Simulation summary

r2SCAN meta-GGA run on Ni10Zr7 in Cmce, orthorhombic finished: bare conduction-electron plasma energy Ep = 1.88 eV, lowest volume plasmon energy Ep = 15.55 eV, quasi-static Q_LSPR (−ε1/ε2) at 633 nm = 0.05, solar absorptance αs (opaque) = 40 %, luminous transmittance of a 10 nm thick film = 23 %, bandwidth of hyperbolic dispersion = 0.00 eV
r2SCAN meta-GGA run on Zn5Mg4 in I4/mmm, tetragonal finished: bare conduction-electron plasma energy Ep = 7.80 eV, minimum Drude plasma frequency over polarization directions = 7.54 eV, lowest volume plasmon energy Ep = 11.76 eV, quasi-static Q_LSPR (−ε1/ε2) at 633 nm = 1.6, solar absorptance αs (opaque) = 13 %, luminous transmittance of a 10 nm thick film = 16 %